Calculated properties

monoclinic Mo3Se3STe2 (#8) was studied in HSE06 (remark: doubtful: it includes the strain energy of another functional's geometry), where its energy of mixing from Mo3S4Te2 and Mo3Se4Te2 in the Cm structure equals 4.123 meV/atom.
Within HSE06, monoclinic Mo3SeS3Te2 (#8) (remark: doubtful: it includes the strain energy of another functional's geometry) is found to have an energy of mixing from Mo3S4Te2 and Mo3Se4Te2 in the Cm structure of 13.13 meV/atom.